Computed values

## monoclinic Mg₂Cd₈S₆Te₃Se (Pm, #6)
DFT-HSE06 results
mixing energy relative to MgCd₄S₃Se₂ and MgCd₄S₃Te₂ in the R3m structure: 5.239 meV/atom

## Mg2Cd8S6TeSe3 (Pm)
revM06 results
remark: doubtful: it includes the strain energy of another functional's geometry
mixing energy relative to MgCd₄S₃Se₂ and MgCd₄S₃Te₂ in the R3m structure: 4.544 meV/atom